First-principles data

According to r²SCAN, RaSrO2 (space group P4/nmm) has a ΔH_f of -2.70 eV atom⁻¹.

According to r²SCAN, cubic antiperovskite Li3OCl has a STH binding energy of 0.79 eV and a depth of the hole polaron level of 2.16 eV.